First-principles data

Q: What does PBEsol ΔSCF on r2SCAN+rVV10 geometries give for an N atom (in a molecule with no bond to the surface; bonded to H and 2 C; accepting an H bond from O, donating an H bond to O) of intact adsorbed HNMe2 on Si(100)-(2×1) with every dimer capped by one OH and one H, the OH groups aligned on one side of the row (θ = 0.85 nm⁻²) (remark: the surface is metastable, as it has a lower form)?
A: The core-level N 1s binding energy (from the vacuum level of the adsorbate-free surface, calibrated to one measured line) is 404.30 eV.

Task: estimate the harmonic transition-state theory on optB88-vdW//rev-vdW-DF2 result for the reaction CH3NC(CH3)NCH2* → CH3NC(CH3)N* + CH2* on Ni/Si-terminated NiSi(010) (axes b < a < c) (remark: the same calculation in rev-vdW-DF2 missed its lab check on barriers).
Answer: log10 of the forward rate constant in s⁻¹ (200 °C) 1.0, log10 of the forward rate constant in s⁻¹ (300 °C) 3.3, log10 of the forward rate constant in s⁻¹ (400 °C) 4.9, log10 of the backward rate constant in s⁻¹ (300 °C, per site at unit coverages) 0.4 and log10 of the reaction probability per collision from the gas (300 °C) 0.0